Computed values

We ran PBEsol on HSE06 geometries on interstitial F next to interstitial F in α-quartz SiO2 (P3221) (charge -1, spin 1/2, about C1 symmetry, nucleus: F with 1 Si at 1.66 Å, part of the defect, 3.49 Å from the atom with the most spin) (remark: this charge is never the stable one; HSE06, which gave the structure, may spread the hole too far; in a test radical the isotropic part was over 25% off the all-electron value) and found that its isotropic ¹⁹F hyperfine coupling a is -0.39 MHz and its axial ¹⁹F hyperfine coupling b (A∥ = a + 2b) is 42.7 MHz.
We ran HSE06 on the complex formed by a F interstitial and substitutional Au in diamond cubic Si (Fd-3m) (charge 0, spin 1, about Cs symmetry, nucleus: F with 1 Si at 1.62 Å, part of the defect, 3.01 Å from the atom with the most spin) (remark: the ground state is unsure; in a test radical the isotropic part was over 25% off the all-electron value) and found that its isotropic ¹⁹F hyperfine coupling a is -8.99 MHz and its axial ¹⁹F hyperfine coupling b (A∥ = a + 2b) is -1.84 MHz.
When C on O's site next to F on O's site in monoclinic HfO2 (P21/c) (charge +2, spin 1/2, on the O site with 3 Hf at a mean 2.08 Å and the O site with 3 Hf at a mean 2.08 Å, about C1 symmetry, nucleus: F with 3 Hf at 2.15 to 2.25 Å, part of the defect, 2.74 Å from the atom with the most spin) is calculated with r²SCAN on HSE06 geometries (remark: in a test radical the isotropic part was over 25% off the all-electron value), the isotropic ¹⁹F hyperfine coupling a is 67.7 MHz and the axial ¹⁹F hyperfine coupling b (A∥ = a + 2b) is 17.5 MHz.